Calculated properties

* SrMg2ReN4 (space group Pmn21): r²SCAN distance to the next valence band of its spin 0.00 eV
* NbP₂O₇ (space group Pca2₁): r²SCAN electron effective mass 2.80 electron masses
* LaRu₂Zn₂B (space group P4/mmm): r²SCAN electrons per atom (filled shells, Zn 3d) 9.9, band centre from the Fermi level (filled shells, Zn 3d) -6.97 eV, electrons per atom (filled shells, B 2p) 2.4, band centre from the Fermi level (filled shells, B 2p) -3.32 eV
* HfZrRh (space group Cmcm): r²SCAN mean Bader charge (Hf) 0.82 e, mean Bader charge (Zr) 1.01 e, mean Bader charge (Rh) -1.64 e